Simulation summary

With r2SCAN, we obtain for K2PbO3 (Cmc2_1, No. 36) a compression modulus of 45 GPa.

Calculations on RbAgGeF6 (P312, No. 149) with r2SCAN+rVV10 yield a magnetic moment per atom of 0.00 μB/atom.